F-doped Au Σ5 (310)[001] symmetric tilt grain boundary (fcc) (Au substitutional site, 1.3 Å off the boundary plane, 1 solute/0.54 nm²) was studied in r²SCAN (remark: this method missed its lab check), where its segregation energy from a substitutional site in bulk Au (negative if bound) equals -0.17 eV.